Relaxed structures from a DFT study of a Ge vacancy near the interface of HfO2 on Ge(001)

They can include metastable forms and reference structures, such as a clean host or a free molecule. Learned potentials proposed many of the starting structures, and made any amorphous part.

A periodic cell (Ge87H4Hf37O86, charge -4), relaxed in r2SCAN:
214
Lattice="11.3521 0 0 0 11.3521 0 -0.0988 -0.4446 27.7928" pbc="T T T"
Ge 0.355 2.43 0.486
Ge 8.168 5.502 0.51
Ge 5.883 7.915 0.485
Ge 11.103 8.75 0.465
Ge 2.652 0.047 0.606
Ge 5.098 3.213 0.619
Ge 3.295 4.982 0.623
Ge 8.812 11.269 0.686
Ge 9.826 7.001 1.682
Ge 7.088 9.764 1.707
Ge 4.21 1.36 1.931
Ge 1.467 4.072 1.944
Ge 4.214 6.859 1.928
Ge 6.928 4.064 2.012
Ge 1.305 9.882 1.977
Ge 10.109 1.37 2.085
Ge 11.294 5.582 3.169
Ge 5.669 11.197 3.203
Ge 2.78 8.379 3.259
Ge 8.486 8.387 3.254
Ge 8.493 2.72 3.351
Ge 2.782 2.649 3.456
Ge 5.642 5.562 3.457
Ge 0.019 11.229 3.535
Ge 7.086 1.224 4.711
Ge 9.915 4.196 4.714
Ge 1.366 6.944 4.683
Ge 4.236 9.802 4.674
Ge 4.213 4.104 4.82
Ge 7.086 7.017 4.779
Ge 9.869 9.766 4.784
Ge 1.423 1.286 4.928
Ge 5.676 2.661 6.161
Ge 11.304 2.764 6.207
Ge 2.773 5.543 6.17
Ge 8.514 5.591 6.179
Ge 11.324 8.345 6.156
Ge 5.639 8.421 6.165
Ge 2.872 11.178 6.223
Ge 8.461 11.197 6.196
Ge 4.293 1.258 7.633
Ge 9.883 1.299 7.597
Ge 1.393 4.149 7.646
Ge 7.083 4.129 7.567
Ge 4.195 6.984 7.571
Ge 9.925 6.972 7.644
Ge 1.395 9.757 7.591
Ge 7.053 9.802 7.636
Ge 2.843 2.684 9.009
Ge 8.483 2.732 9.03
Ge 5.635 5.55 8.968
Ge 2.786 8.352 9.049
Ge 8.517 8.428 9.045
Ge -0.028 11.207 8.982
Ge 0.014 5.592 9.074
Ge 5.663 11.189 9.095
Ge 1.483 1.179 10.396
Ge 4.238 4.144 10.429
Ge 9.949 4.134 10.445
Ge 7.027 7.003 10.393
Ge 7.091 1.304 10.476
Ge 4.16 9.807 10.478
Ge 10.021 9.761 10.515
Ge 1.351 7.021 10.571
Ge 0.066 2.618 11.759
Ge 8.499 5.628 11.793
Ge 8.616 -0.083 11.852
Ge 5.614 2.683 11.873
Ge 2.852 5.58 11.864
Ge 5.51 8.295 11.859
Ge 2.541 10.935 11.983
Ge 0.31 8.698 12.17
Ge 4.055 1.187 13.144
Ge 7.002 9.884 13.062
Ge 1.375 4.11 13.194
Ge 7.239 4.05 13.191
Ge 9.957 7.056 13.246
Ge 10.181 1.204 13.368
Ge 3.915 7.127 13.491
Ge 5.741 5.618 14.289
Ge 5.902 0.243 14.394
H 6.98 1.361 14.445
Ge 10.848 5.083 14.4
Ge 9.239 3.191 14.493
Ge 8.127 8.305 14.512
Ge 2.716 2.611 14.645
O 6.716 7.152 14.729
Ge 1.842 9.248 14.788
Ge 0.491 0.161 15.144
O 3.396 9.907 15.368
O 1.598 1.593 15.75
O 3.785 3.299 15.829
H -0.044 5.318 15.828
O 5.737 -0.139 16.106
O 5.878 5.22 16.088
O 8.938 2.881 16.303
O 7.826 8.777 16.253
O 3.134 5.913 16.434
O 1.097 8.527 16.409
O 8.466 5.887 16.61
O 10.84 0.044 16.664
Hf 6.427 7.175 16.839
O 4.833 8.223 17.053
Hf 7.597 4.103 17.213
Hf 4.211 10.145 17.204
O 8.153 0.349 17.363
O 5.886 3.079 17.485
Hf 4.05 4.479 17.463
Hf 1.86 6.983 17.479
O 2.141 10.716 17.562
O 4.235 0.911 17.682
Hf 6.284 1.116 17.879
Hf 2.333 1.363 17.911
O 0.191 5.927 17.855
O 2.174 3.413 17.968
O 10.061 8.561 17.977
Hf 9.813 1.439 18.146
Hf 8.202 9.79 18.098
Hf 0.35 9.935 18.117
Hf 9.597 6.622 18.179
O 6.148 10.283 18.328
O 5.573 5.835 18.411
O 7.653 7.64 18.54
O 0.464 1.198 18.782
O 8.094 2.465 18.829
O 10.427 3.496 18.836
O 8.146 5.061 18.891
O 2.701 5.657 18.919
O 1.646 8.326 18.98
O 9.832 10.841 18.983
Hf 0.862 4.332 19.186
O 3.928 9.864 19.423
O 5.804 0.991 19.852
O 2.819 1.148 19.949
O 4.247 3.768 19.885
Hf 6.702 6.388 19.917
O 10.029 6.315 20.119
O 7.755 10.079 20.142
O 0.689 10.343 20.092
Hf 8.941 3.783 20.355
Hf 5.702 10.251 20.425
O 5.989 8.149 20.517
O 1.241 3.027 20.728
Hf 2.456 9.193 20.672
O 10.076 1.43 20.769
Hf 3.355 5.452 20.827
Hf 0.937 0.96 20.907
Hf 4.441 2.071 20.88
O 1.103 5.528 20.949
Hf 9.465 10.556 21.067
O 7.78 5.274 21.232
O 3.337 7.393 21.272
O 5.309 5.781 21.486
O 10.332 3.958 21.829
Hf 10.89 6.82 21.855
O 9.516 8.642 21.889
O 7.961 2.941 22.04
O 4.198 9.614 21.962
O 0.888 8.31 22.056
O 2.001 10.85 22.071
O 5.412 0.382 22.261
O 10.897 -0.24 22.447
O 8.325 0.217 22.439
Hf 5.137 7.8 22.363
O 3.178 1.785 22.475
Hf 0.886 3.994 22.539
O 2.929 4.483 22.539
O 5.259 3.163 22.558
Hf 6.722 4.494 22.74
Hf 9.596 1.891 22.774
O 6.735 9.238 22.795
O 0.394 2.012 23.129
Hf 3.636 -0.091 23.293
O 9.456 6.445 23.282
O 6.744 6.725 23.305
Hf 0.648 9.769 23.436
O 0.549 5.795 23.492
Hf 8.358 8.225 23.626
Hf 6.741 -0.197 23.774
Hf 3.713 3.266 23.949
O 2.513 9.768 24.235
O 4.593 7.516 24.299
O 9.588 3.422 24.409
O 10.376 8.957 24.453
O 1.677 3.699 24.601
O 9.677 0.982 24.681
O 7.354 4.65 24.656
O 4.988 10.504 24.672
O 7.059 1.559 24.828
O 4.804 4.744 24.791
O 2.948 1.427 24.892
O 8.058 9.95 24.868
Hf 9.306 5.417 25.004
Hf 0.96 1.684 25.111
O 0.437 -0.279 25.154
Hf 6.057 6.312 25.241
Hf 1.367 5.716 25.414
O 8.098 7.061 25.43
Hf 3.65 8.836 25.582
Hf 9.831 10.531 25.601
O 2.168 7.488 25.692
Hf 8.58 2.301 25.794
O 10.927 5.737 26.137
O 11.026 2.349 26.638
O 5.227 7.796 26.64
O 8.627 4.108 26.914
O 2.495 4.877 26.869
O 8.634 0.5 27.008
H 5.47 2.368 27.002
H 0.348 7.947 26.957
O 3.316 9.943 27.218
O 1.513 0.863 27.58
O 6.704 6.028 27.553
O 9.903 9.68 27.58

A periodic cell (Ge87H4Hf37O86, charge -4), relaxed in r2SCAN:
214
Lattice="11.3521 0 0 0 11.3521 0 -0.0988 -0.4446 27.7928" pbc="T T T"
Ge 7.815 5.631 0.292
Ge 0.385 2.512 0.504
Ge 6.225 7.898 0.476
Ge 11.061 8.773 0.528
Ge 2.66 0.094 0.613
Ge 3.391 5.094 0.569
Ge 8.764 0.006 0.734
Ge 5.136 3.278 0.667
Ge 9.688 6.994 1.593
Ge 6.972 9.928 1.73
Ge 4.325 7.042 1.829
Ge 4.194 1.443 1.949
Ge 1.504 4.223 1.885
Ge 6.955 4.179 2.025
Ge 1.312 9.936 1.981
Ge 10.116 1.46 2.078
Ge 11.296 5.707 3.117
Ge 2.823 8.446 3.237
Ge 8.454 8.496 3.188
Ge 5.675 0.02 3.26
Ge 2.768 2.769 3.427
Ge 8.527 2.839 3.355
Ge 5.623 5.669 3.43
Ge 0.025 -0.04 3.524
Ge 7.098 1.375 4.74
Ge 9.965 4.307 4.705
Ge 1.383 7.037 4.663
Ge 7.098 7.113 4.743
Ge 9.862 9.835 4.748
Ge 4.253 9.906 4.678
Ge 4.223 4.206 4.799
Ge 1.43 1.386 4.907
Ge 2.796 5.643 6.149
Ge -0.005 8.45 6.136
Ge 2.882 -0.071 6.219
Ge 8.48 -0.061 6.17
Ge 5.689 2.8 6.175
Ge 11.326 2.855 6.205
Ge 8.533 5.697 6.161
Ge 5.666 8.507 6.154
Ge 4.317 1.363 7.624
Ge 9.902 1.378 7.579
Ge 1.435 4.243 7.623
Ge 7.106 4.245 7.578
Ge 4.221 7.075 7.558
Ge 9.955 7.073 7.626
Ge 1.417 9.853 7.597
Ge 7.087 9.889 7.623
Ge -0.017 -0.054 8.984
Ge 2.862 2.779 9.014
Ge 8.508 2.815 9.009
Ge 0.054 5.68 9.04
Ge 5.653 5.667 8.983
Ge 2.839 8.443 9.049
Ge 5.682 -0.082 9.07
Ge 8.559 8.524 9.059
Ge 1.501 1.267 10.384
Ge 7.122 1.361 10.44
Ge 4.278 4.234 10.446
Ge 10.001 4.214 10.393
Ge 7.078 7.08 10.409
Ge 1.356 7.145 10.548
Ge 4.166 9.936 10.501
Ge 10.038 9.86 10.54
Ge 0.072 2.695 11.735
Ge 5.651 2.729 11.848
Ge 8.569 5.679 11.762
Ge 8.652 0.055 11.887
Ge 2.756 5.591 11.872
Ge 5.701 8.55 11.861
Ge 2.498 11.015 12.011
Ge 0.314 8.78 12.161
Ge 4.051 1.297 13.072
Ge 7.422 3.947 13.089
Ge 4.35 6.922 13.207
Ge 10.045 7.089 13.19
Ge 1.366 4.111 13.266
Ge 7.132 10.045 13.253
Ge 10.328 1.194 13.372
Ge 6.125 5.547 14.254
Ge 10.857 5.132 14.427
Ge 5.509 0.034 14.502
Ge 9.347 3.153 14.483
Ge 8.349 8.358 14.556
Ge 2.73 2.611 14.692
O 7.001 7.111 14.739
Ge 0.647 -0.07 15.178
O 4.469 10.309 15.408
H 6.247 0.972 15.517
Ge 3.783 7.507 15.516
O 1.665 1.537 15.766
O 3.779 3.412 15.831
H 11.292 5.409 15.855
O 6.052 5.154 16.035
O 8.981 2.842 16.277
O 3.17 6.036 16.376
O 2.605 8.533 16.356
O 8.21 8.631 16.372
O 10.789 -0.005 16.62
O 5.067 8.079 16.655
O 8.55 5.827 16.829
Hf 6.76 6.998 16.873
O 11.266 8.159 17.107
O 7.963 0.299 17.2
Hf 7.622 3.995 17.33
Hf 3.995 9.985 17.344
O 4.234 0.722 17.471
O 5.805 3.075 17.544
Hf 4.073 4.44 17.551
Hf 1.667 7.097 17.588
O 2.001 10.664 17.566
Hf 2.29 1.316 17.922
Hf 9.782 1.506 17.944
O 0.172 5.759 17.883
Hf 6.239 1.117 17.951
O 2.192 3.375 17.954
Hf 9.816 6.965 18.139
Hf 8.076 9.861 18.172
Hf 0.11 10.005 18.199
O 6.008 10.234 18.165
O 5.587 5.862 18.355
O 7.656 7.602 18.596
O 0.41 1.221 18.72
O 8.021 2.331 18.714
O 10.341 3.444 18.811
O 2.712 5.692 18.808
O 9.643 -0.225 18.95
O 9.798 8.853 18.98
O 7.898 4.825 19.067
O 1.586 8.357 19.078
Hf 0.805 4.257 19.152
O 3.856 9.773 19.471
O 5.694 0.928 19.843
O 4.189 3.744 19.768
O 2.766 1.092 19.902
Hf 6.714 6.326 19.98
O 10.018 6.341 19.989
O 7.632 10.168 20.149
O 0.433 10.378 20.171
Hf 8.985 3.763 20.465
O 5.945 8.116 20.541
Hf 5.605 10.184 20.517
O 1.179 2.989 20.727
Hf 3.297 5.445 20.765
O 1.157 5.509 20.846
Hf 2.357 9.116 20.81
O 10.1 1.646 20.907
Hf 4.369 2.057 20.856
Hf 0.825 0.972 20.98
Hf 9.52 10.259 20.968
O 3.281 7.348 21.318
O 7.811 5.301 21.366
O 5.271 5.729 21.456
O 10.387 4.419 21.754
Hf 10.791 6.67 21.834
O 9.389 8.47 21.893
O 0.778 8.266 22.046
O 4.141 9.535 21.998
O 8.012 2.913 22.077
O 1.923 10.798 22.099
O 5.366 0.276 22.242
O 10.788 -0.334 22.447
O 8.317 0.004 22.41
O 3.124 1.698 22.418
O 2.908 4.354 22.412
Hf 5.114 7.71 22.426
O 5.253 3.033 22.454
Hf 0.858 3.985 22.532
Hf 9.452 1.635 22.827
Hf 6.664 4.438 22.79
O 6.676 9.152 22.844
O 0.326 1.97 23.061
Hf 3.584 -0.16 23.342
O 6.733 6.665 23.328
O 9.515 6.427 23.417
O 0.697 5.818 23.455
Hf 0.608 9.703 23.495
Hf 8.313 8.125 23.712
Hf 6.729 -0.29 23.767
Hf 3.658 3.168 23.865
O 2.52 9.633 24.228
O 4.511 7.423 24.325
O 9.713 3.383 24.423
O 1.666 3.637 24.545
O 4.878 4.645 24.454
O 10.335 8.912 24.486
O 7.293 1.502 24.63
O 7.43 4.522 24.62
O 4.971 10.493 24.696
O 9.844 0.954 24.787
O 2.851 1.333 24.817
O 8.041 9.902 24.91
Hf 0.824 1.639 25.072
Hf 9.324 5.343 25.101
O 0.462 -0.38 25.193
Hf 6.004 6.17 25.29
Hf 1.438 5.709 25.394
O 8.045 6.949 25.515
Hf 3.69 8.781 25.662
Hf 9.815 10.477 25.669
Hf 8.653 2.338 25.809
O 2.197 7.467 25.843
O 11.019 5.697 26.13
O 5.373 7.78 26.649
O 11.01 2.367 26.655
O 2.691 4.797 26.73
O 8.692 4.131 26.932
O 8.597 0.53 27.008
H 0.303 8.021 27
H 5.496 2.378 27.061
O 6.213 5.229 27.071
O 3.308 10.007 27.197
O 1.504 0.905 27.603
O 9.866 9.731 27.654

A periodic cell (Ge87H4Hf37O86, charge +3, net moment 1 μB), relaxed in r2SCAN:
214
Lattice="11.3521 0 0 0 11.3521 0 -0.0988 -0.4446 27.7928" pbc="T T T"
Ge 0.31 2.471 0.469
Ge 8.162 5.529 0.526
Ge 5.867 7.944 0.52
Ge 11.081 8.78 0.451
Ge 2.634 0.11 0.583
Ge 5.103 3.235 0.641
Ge 3.298 5 0.652
Ge 8.767 11.297 0.69
Ge 9.813 7.035 1.675
Ge 7.063 9.791 1.718
Ge 4.185 1.392 1.926
Ge 1.436 4.106 1.926
Ge 4.19 6.891 1.939
Ge 1.29 9.925 1.945
Ge 6.923 4.095 2.018
Ge 10.073 1.396 2.07
Ge 11.268 5.613 3.146
Ge 2.759 8.423 3.241
Ge 8.468 8.415 3.239
Ge 5.631 11.221 3.184
Ge 8.473 2.75 3.344
Ge 2.746 2.676 3.43
Ge 5.624 5.587 3.449
Ge -0.01 11.254 3.506
Ge 1.341 6.973 4.644
Ge 7.042 1.255 4.67
Ge 9.891 4.233 4.693
Ge 7.072 7.042 4.748
Ge 4.21 9.836 4.668
Ge 4.189 4.121 4.779
Ge 9.842 9.798 4.753
Ge 1.387 1.315 4.893
Ge 5.645 2.688 6.122
Ge 2.751 5.56 6.106
Ge 5.624 8.437 6.123
Ge 11.296 8.37 6.104
Ge 8.42 11.232 6.132
Ge 11.274 2.792 6.16
Ge 8.478 5.617 6.153
Ge 2.835 11.22 6.193
Ge 9.819 1.347 7.517
Ge 7.05 4.145 7.526
Ge 4.19 6.976 7.492
Ge 1.358 9.782 7.529
Ge 4.254 1.304 7.596
Ge 1.374 4.17 7.579
Ge 9.904 7 7.589
Ge 7.03 9.836 7.574
Ge 11.251 -0.103 8.863
Ge 5.594 5.549 8.924
Ge 2.779 8.351 8.921
Ge 5.637 -0.125 9.018
Ge 2.806 2.729 8.983
Ge 8.453 2.768 8.989
Ge 11.319 5.575 8.992
Ge 8.485 8.448 8.979
Ge 1.323 1.257 10.284
Ge 7.035 6.986 10.296
Ge 4.171 9.755 10.341
Ge 7.04 1.334 10.398
Ge 9.939 4.148 10.406
Ge 4.187 4.185 10.433
Ge 1.371 6.999 10.404
Ge 9.885 9.912 10.408
Ge 8.54 5.691 11.706
Ge 5.613 8.364 11.73
Ge 2.542 11.003 11.671
Ge 0.016 2.645 11.786
Ge 5.539 2.656 11.805
Ge 0.146 8.631 11.776
Ge 8.518 0.014 11.856
Ge 2.699 5.562 11.878
O 1.399 9.79 12.458
Ge 7.246 4.024 13.032
Ge 3.931 1.194 13.142
Ge 6.981 9.901 13.059
Ge 4.231 6.931 13.212
Ge 1.305 4.119 13.288
Ge 9.998 7.111 13.273
Ge 10.038 1.298 13.365
Ge 5.941 5.569 14.291
Ge 5.388 -0.223 14.417
Ge 10.778 5.112 14.448
Ge 9.095 3.278 14.482
Ge 8.186 8.363 14.472
Ge 2.607 2.56 14.715
O 6.807 7.155 14.713
Ge 0.329 0.089 15.084
Ge 3.697 8.268 15.219
O 4.189 10.053 15.304
H 6.179 0.524 15.514
O 1.446 1.485 15.686
H 11.2 5.352 15.886
O 2.105 8.228 15.945
O 5.93 5.181 16.048
O 3.567 2.865 16.161
O 8.605 3.035 16.174
O 7.938 8.793 16.206
O 3.21 5.678 16.399
O 10.892 11.048 16.608
O 8.406 5.961 16.682
Hf 6.655 7.119 16.843
O 4.744 8.071 16.756
Hf 7.501 4.144 17.383
O 2.283 10.714 17.445
O 4.46 0.709 17.476
Hf 1.996 6.857 17.462
O 8.338 0.44 17.562
O 5.805 3.04 17.564
Hf 4.08 4.37 17.598
Hf 4.274 10.054 17.614
Hf 2.508 1.412 17.689
O 0.269 5.905 17.84
O 6.282 10.309 17.833
O 10.263 8.551 17.887
Hf 6.444 1.144 18.054
O 2.19 3.397 18.134
Hf 8.383 9.796 18.056
Hf 9.715 6.647 18.228
Hf 0.491 10.018 18.2
O 5.796 5.799 18.368
Hf 9.885 1.437 18.613
O 7.752 7.716 18.556
O 0.596 1.121 18.667
O 1.857 8.377 18.812
O 7.993 2.594 18.859
O 10.438 3.489 18.895
O 2.856 5.681 18.918
O 8.293 5.145 18.98
O 10.004 10.708 19.16
Hf 0.847 4.329 19.267
O 4.154 9.854 19.602
O 3.024 1.18 19.752
O 5.873 0.867 19.919
O 4.338 3.743 19.895
Hf 6.815 6.424 19.984
O 7.725 10.132 20.003
O 1.059 10.405 20.046
O 10.168 6.422 20.142
Hf 8.939 3.808 20.463
O 9.787 1.553 20.638
O 6.03 8.137 20.57
O 1.229 2.98 20.758
Hf 2.532 9.113 20.771
Hf 5.853 10.23 20.822
Hf 1.345 0.949 20.873
Hf 4.542 2.05 20.936
Hf 3.418 5.392 20.862
O 1.176 5.506 20.966
Hf 9.359 10.507 21.179
O 7.847 5.335 21.337
O 3.373 7.322 21.321
O 5.368 5.75 21.496
O 10.377 3.959 21.861
Hf 10.961 6.818 21.932
O 9.486 8.641 21.91
O 0.906 8.363 22.048
O 7.951 2.974 22.11
O 4.198 9.538 22.093
O 2.086 10.79 22.116
O 10.941 -0.132 22.269
O 5.41 0.377 22.348
O 3.085 1.708 22.319
Hf 5.142 7.732 22.437
O 8.256 0.226 22.455
O 2.973 4.41 22.537
O 5.275 3.12 22.595
Hf 0.934 3.963 22.605
O 6.742 9.318 22.7
Hf 9.63 1.907 22.808
Hf 6.73 4.501 22.81
O 0.36 2.056 23.298
Hf 3.639 -0.096 23.41
O 9.524 6.479 23.357
O 6.772 6.764 23.357
Hf 0.626 9.874 23.434
O 0.632 5.779 23.504
Hf 8.358 8.211 23.672
Hf 6.76 -0.146 23.941
Hf 3.781 3.286 24.002
O 4.593 7.498 24.346
O 2.458 9.812 24.324
O 9.528 3.407 24.414
O 10.356 9.041 24.409
O 9.439 0.936 24.631
O 1.763 3.698 24.641
O 7.347 4.667 24.711
O 5.01 10.467 24.717
O 4.831 4.764 24.775
O 3.059 1.426 24.852
O 6.883 1.626 24.926
O 8.001 9.895 24.922
O 0.352 -0.17 25.097
Hf 9.32 5.406 25.069
Hf 1.056 1.729 25.226
Hf 6.081 6.336 25.322
Hf 1.406 5.721 25.464
O 8.118 7.062 25.471
Hf 3.634 8.829 25.639
Hf 9.786 10.567 25.623
Hf 8.487 2.333 25.808
O 2.168 7.494 25.76
O 10.958 5.715 26.16
O 10.979 2.361 26.611
O 5.225 7.825 26.673
O 8.627 4.134 26.93
O 2.556 4.856 26.867
H 0.297 7.989 26.925
O 8.585 0.523 27.006
H 5.457 2.4 27.016
O 3.306 9.99 27.221
O 1.514 0.943 27.515
O 6.687 6.054 27.575
O 9.876 9.719 27.593

A periodic cell (Ge87H4Hf37O86, charge +3, net moment 1 μB), relaxed in r2SCAN:
214
Lattice="11.3521 0 0 0 11.3521 0 -0.0988 -0.4446 27.7928" pbc="T T T"
Ge 0.314 2.446 0.481
Ge 8.159 5.508 0.525
Ge 5.875 7.92 0.521
Ge 11.082 8.746 0.479
Ge 2.617 0.093 0.607
Ge 5.098 3.208 0.643
Ge 3.295 4.977 0.622
Ge 8.787 11.256 0.682
Ge 9.801 7.011 1.704
Ge 7.063 9.773 1.725
Ge 4.179 1.377 1.946
Ge 1.435 4.099 1.922
Ge 4.179 6.868 1.931
Ge 6.916 4.073 2.023
Ge 1.274 9.905 1.976
Ge 10.067 1.371 2.078
Ge 11.264 5.588 3.168
Ge 5.631 11.204 3.203
Ge 2.751 8.398 3.256
Ge 8.452 8.397 3.265
Ge 2.74 2.672 3.444
Ge 8.463 2.722 3.356
Ge 5.61 5.568 3.456
Ge 11.323 11.235 3.537
Ge 7.038 1.235 4.704
Ge 9.886 4.198 4.711
Ge 1.332 6.956 4.67
Ge 4.2 9.819 4.683
Ge 4.176 4.117 4.812
Ge 7.046 7.026 4.771
Ge 9.816 9.782 4.793
Ge 1.388 1.297 4.905
Ge 5.629 2.667 6.149
Ge 11.287 8.359 6.134
Ge 11.272 2.754 6.185
Ge 2.737 5.558 6.152
Ge 8.468 5.595 6.158
Ge 5.594 8.422 6.155
Ge 2.83 11.203 6.218
Ge 8.397 11.211 6.197
Ge 7.042 4.127 7.539
Ge 4.245 1.281 7.639
Ge 9.848 1.301 7.571
Ge 1.363 4.138 7.606
Ge 4.153 6.998 7.559
Ge 9.886 6.981 7.601
Ge 1.353 9.77 7.567
Ge 6.966 9.822 7.636
Ge 5.582 5.546 8.926
Ge 2.799 2.708 9.023
Ge 8.46 2.741 8.983
Ge 11.298 5.55 8.997
Ge 2.73 8.369 9.025
Ge 8.46 8.427 8.989
Ge 11.277 11.201 8.957
Ge 5.563 11.199 9.127
Ge 7.003 6.98 10.311
Ge 1.338 1.252 10.376
Ge 7.083 1.302 10.406
Ge 9.903 4.146 10.409
Ge 4.198 4.185 10.441
Ge 1.3 6.977 10.456
Ge 4.034 9.79 10.543
Ge 9.893 9.814 10.457
Ge 8.468 5.64 11.717
Ge -0.014 2.673 11.782
Ge 5.67 2.73 11.771
Ge 5.593 8.359 11.759
Ge 8.557 -0.029 11.866
Ge 2.691 5.554 11.879
Ge 11.305 8.413 11.916
Ge 2.623 -0.061 12.02
Ge 7.295 3.994 13.088
Ge 7.013 9.871 13.065
Ge 4.218 1.384 13.181
Ge 4.233 6.905 13.226
Ge 1.318 4.099 13.285
Ge 9.877 6.95 13.3
Ge 10.111 1.235 13.368
O 1.616 10.637 13.41
Ge 5.947 5.541 14.302
Ge 5.49 -0.209 14.449
Ge 9.137 3.178 14.522
Ge 10.785 5.027 14.477
Ge 8.178 8.323 14.496
Ge 0.562 0.056 14.677
Ge 2.724 2.596 14.659
O 6.764 7.151 14.724
Ge 3.724 8.304 15.203
O 4.238 10.09 15.284
O 1.643 1.329 15.451
H 6.311 0.45 15.582
H 11.187 5.313 15.909
O 2.147 8.26 15.942
O 0.002 10.431 15.996
O 5.934 5.168 16.067
O 3.514 2.907 16.203
O 8.619 3 16.224
O 7.888 8.795 16.215
O 3.191 5.717 16.425
O 8.401 5.971 16.672
O 4.756 8.117 16.75
Hf 6.605 7.126 16.847
Hf 7.486 4.148 17.36
Hf 1.951 6.907 17.446
O 8.34 0.459 17.522
O 4.461 0.757 17.454
O 2.337 10.735 17.474
Hf 2.446 1.437 17.637
O 5.793 3.072 17.598
Hf 4.025 4.396 17.63
Hf 4.27 10.105 17.589
O 0.218 5.954 17.812
O 10.192 8.564 17.892
O 6.277 10.349 17.894
O 0.374 1.06 18.034
Hf 0.462 10.103 18.031
Hf 6.429 1.17 18.057
O 2.091 3.422 18.117
Hf 8.333 9.802 18.073
Hf 9.661 6.665 18.213
O 5.679 5.864 18.372
Hf 9.834 1.481 18.612
O 7.701 7.726 18.562
O 1.747 8.449 18.79
O 7.987 2.601 18.932
O 10.399 3.514 18.921
O 2.761 5.718 18.923
O 8.183 5.181 18.959
O 9.979 10.727 19.067
Hf 0.801 4.386 19.267
O 4.124 9.892 19.58
O 2.849 1.256 19.721
O 5.796 0.907 19.909
O 4.256 3.799 19.865
Hf 6.723 6.452 19.975
O 7.736 10.179 20.034
O 1.032 10.606 19.956
O 10.122 6.238 20.135
Hf 8.927 3.952 20.463
O 5.996 8.177 20.564
O 10.071 1.433 20.682
O 1.201 3.017 20.74
Hf 2.467 9.206 20.693
Hf 5.832 10.267 20.798
Hf 4.41 2.073 20.853
Hf 3.354 5.462 20.859
O 1.15 5.542 20.99
Hf 1.211 0.98 21.096
Hf 9.433 10.531 21.14
O 7.771 5.389 21.34
O 3.338 7.399 21.26
O 5.302 5.785 21.506
O 10.347 3.979 21.885
Hf 10.922 6.822 21.902
O 9.473 8.623 21.855
O 0.876 8.364 21.966
O 7.953 3.008 22.059
O 4.184 9.582 22.063
O 2.07 10.77 22.138
O 10.977 -0.272 22.346
O 5.405 0.396 22.343
O 3.036 1.699 22.313
O 8.315 0.261 22.428
Hf 5.094 7.779 22.426
O 5.218 3.104 22.538
O 2.941 4.438 22.527
Hf 0.903 3.996 22.588
O 6.729 9.35 22.683
Hf 9.594 1.944 22.801
Hf 6.66 4.5 22.796
O 0.395 1.994 23.152
O 9.494 6.477 23.324
O 6.741 6.807 23.334
Hf 3.653 -0.109 23.409
O 0.605 5.82 23.503
Hf 0.663 9.761 23.47
Hf 8.342 8.218 23.625
Hf 6.763 -0.135 23.899
Hf 3.741 3.287 23.96
O 4.568 7.5 24.34
O 2.518 9.754 24.304
O 9.58 3.416 24.413
O 10.369 8.973 24.416
O 9.612 0.955 24.64
O 1.689 3.68 24.602
O 7.359 4.696 24.657
O 4.861 4.753 24.67
O 5.032 10.508 24.727
O 2.999 1.423 24.831
O 7.035 1.624 24.877
O 8.042 9.925 24.86
Hf 9.307 5.423 25.044
O 0.417 -0.253 25.118
Hf 0.992 1.687 25.166
Hf 6.087 6.348 25.288
O 8.102 7.082 25.443
Hf 1.381 5.707 25.457
Hf 9.82 10.53 25.607
Hf 3.625 8.801 25.673
Hf 8.607 2.304 25.841
O 2.149 7.48 25.779
O 10.941 5.705 26.16
O 10.967 2.329 26.618
O 5.235 7.811 26.669
O 2.586 4.815 26.814
O 8.62 4.129 26.911
O 8.626 0.477 26.989
H 5.458 2.368 27.021
H 0.32 7.932 26.973
O 3.284 9.974 27.238
O 1.498 0.914 27.529
O 6.696 6.039 27.564
O 9.887 9.675 27.581
